DFT results

At the HSE06+D3 level, BrCl₃Hf₂S₄ [P1] shows a mean Cl–neighbor distance (2 nearest neighbors) of 2.575 Å.
At the DFT (r2SCAN) level, ClO₃ScSe [P2₁/m] shows a mean Cl–neighbor distance (2 nearest neighbors) of 2.537 Å.
At the hybrid DFT (HSE06) level, Br₃ClCsLi₂Rb [Amm2] shows a mean Cl–neighbor distance (2 nearest neighbors) of 2.445 Å.
According to hybrid DFT (HSE06), MgSbS2Cl [C2/m] has a mean Cl–neighbor distance (2 nearest neighbors) of 2.504 Å.